First-principles data

the study of a defect (r²SCAN, against HSE06's band edges) predicts that a Mn-for-Ga substitution (Mn_Ga) in indium gallium zinc oxide (space group R3m, no. 160) has a defect's formation energy in mid-gap, under the growth that favours it of -0.15 eV.
the study of a defect (r²SCAN, against HSE06's band edges, with one trapped carrier's self-interaction removed) predicts that a Cu-for-Al substitution (Cu_Al) in ordered In0.75Al0.25P (space group P-43m, no. 215) has a defect's formation energy in mid-gap, under the growth that favours it of 1.26 eV.
the study of a defect (r²SCAN+rVV10, against HSE06's band edges) predicts that an O interstitial (O_i) in ordered In0.75Ga0.25Sb (space group I-42m, no. 121) has a defect's formation energy in mid-gap, under the growth that favours it of 1.75 eV and an interstitial's formation energy in mid-gap, from its element of -1.55 eV.
the study of a defect (r²SCAN, against HSE06's band edges, with one trapped carrier's self-interaction removed) predicts that Cu on Ga's site in Ga3AlP4 (space group I-42m) has a defect's formation energy in mid-gap, under the growth that favours it of 1.04 eV.
the study of a defect (r²SCAN, against HSE06's band edges) predicts that a Cu interstitial (Cu_i) in barium metasilicate (space group R-3m, no. 166) has a defect's formation energy in mid-gap, under the growth that favours it of 3.90 eV.
the study of a defect (r²SCAN+rVV10, against HSE06's band edges) gives a Cr-for-As substitution (Cr_As) in As2Te2Se (space group R-3m, no. 166) a defect's formation energy in mid-gap, under the growth that favours it of 0.28 eV.
the study of a defect (r²SCAN, against HSE06's band edges) gives interstitial N in Mg2SeS (space group P-4m2) a defect's formation energy in mid-gap, under the growth that favours it of 4.16 eV and an interstitial's formation energy in mid-gap, from its element of 3.13 eV.
the study of a defect (r²SCAN, against HSE06's band edges, with one trapped carrier's self-interaction removed) gives a N-for-S substitution (N_S) in scandium(III) sulfide (space group Fddd, no. 70) a defect's formation energy in mid-gap, under the growth that favours it of 1.70 eV.